compound  symmetry  case  method  remark  result
MoO3-II  P21/m  zinc dopant on a molybdenum site (ZnMo), dopant: Zn, 12.5%  r²SCAN+rVV10  -  net spin moment of the cell 4 μB; largest spin moment on one atom 1.555 μB
La2AgCu3As4  P-4m2  neutral oxygen interstitial (O_i), 30-atom host supercell  HISS  -  density of states within about 0.4 eV of the Fermi level 0.123 states/eV per atom
La3BiO  R-3m  tungsten dopant on a bismuth site (WBi), site fraction 1/7  r2SCAN meta-GGA  -  lattice constant a 7.156 Å; lattice constant c 8.794 Å; mean distance from the doped site to its 12 nearest neighbours 3.444 Å; change in volume per atom -0.363 %
(110)-oriented MgAg2Cu surface  Fm-3m  4.4-Å-thick slab  GGA-PBEsol  doubtful  density of states within about 0.2 eV of the Fermi level 0.419 states/eV per atom
(100)-oriented Sc2Pt2Ga surface  Immm  4.2-Å-thick slab  r²SCAN+SOC  -  density of states within about 0.2 eV of the Fermi level 0.713 states/eV per atom
MnRh2In  Fm-3m  lead dopant on an indium site (PbIn), site fraction 1/8  r2SCAN meta-GGA  not the ground state; doubtful  net spin moment of the cell 37.18 μB
TaMoN  P4/nmm  Fe substituting for Mo, 1 in 8  HSE06 hybrid DFT  doubtful  substitution energy 0.97 eV
Ca6AlFeO2  Fm-3m  -  DFT-LDA  -  density of states within about 0.4 eV of the Fermi level 0.987 states/eV per atom; spin polarisation near the Fermi level -46.23 %; largest spin moment on one atom 2.647 μB
(100)-oriented Nb2CuSi2 surface  Immm  7.3-Å-thick slab  vdW-DF3-opt1  -  work function 4.49 eV
InGa5P2As4  Pmm2  neutral phosphorus-on-arsenic antisite defect (PAs) (site 3 of 4), 24-atom supercell, elemental reference states  r2SCAN meta-GGA  -  formation energy -0.08 eV
(010)-oriented YB2C surface  Pbam  10.2-Å-thick slab  HSE06 hybrid DFT  doubtful: it includes the strain energy of another functional's geometry  surface energy 2.91 J/m²
CaI2  -  isolated sheet  r²SCAN+rVV10  -  electron affinity 2.67 eV